DFT results

compound; case; theory; remark; change in specific resistance relative to the clean grain boundary [fΩ m²]; RA [fΩ m²]; mean probability of electron backscattering at the interface [%]; ballistic Landauer conductance per unit area [×10¹⁵ S/m²]
B at the Σ3 CSL twist boundary on the (110) plane of bcc W; at interstitial sites, 4.69 atoms nm⁻² of solute; LAK + Landauer transport; "the same calculation in r2SCAN missed its lab check on pure metals' clean boundaries; the functionals differ widely on the added resistance; may not be converged"; -0.090; 1.98; 58.0; 0.2932